TiV2NbO8 (space group Cmm2) | PBE (remark: doubtful) | largest spin moment on one atom: 1.430 μB
Li₄Mn₃O₆ (space group P1) | r2SCAN | largest spin moment on one atom: 4.410 μB
AlFeLa₂O₆ (space group Fm3̄m), under 7.5 GPa | r2SCAN+rVV10 | largest spin moment on one atom: 3.876 μB
O₄TiV (space group Cmmm) | PBE+U | largest spin moment on one atom: 0.980 μB